With DFT-r2SCAN, we obtain for Sn2ZnO3 [Pmn2_1] a calculated band gap of 1.35 eV.
Calculations on Cu2ZnBr4 [P-42m] with DFT-HSE06 yield a calculated band gap of 2.75 eV.
Calculations on the Pd_Rh defect (site 2 of 3) in La2Rh4AgAs3 [C222] (1 out of 12) with optB88-vdW yield a density of states within about 0.4 eV of the Fermi level of 0.587 states/eV per atom.
Calculations on a neutral P-on-Ga antisite (site 3 of 4) in Ga4Al4N7P [Cm] (32-atom cell, from the pure elements) with PBEsol+D3(BJ) (remark: doubtful: it includes the strain energy of another functional's geometry) yield a formation energy of 3.12 eV.
With DFT (LDA), we obtain for Ag8SbP2 [C2/m] a density of states within about 0.4 eV of the Fermi level of 0.248 states/eV per atom.
With DFT-HSE06, we obtain for Ca2MnV2O8 [C2/m] a calculated band gap of 2.05 eV.
Calculations on the neutral Al_Ti defect in TiFe3Al2 [P4/mmm] (24-atom cell, chemical potentials of the pure elements) with DFT-PBEsol yield a formation energy of 0.17 eV.
Calculations on WCu5PtNi [I4mm] with EAM (force field) (remark: doubtful: it relaxed to a cell whose proportions differ from the given one's by over 8%) yield a transverse speed of sound in a polycrystal of 1.585 km/s and an elastic Debye temperature of 229.0 K.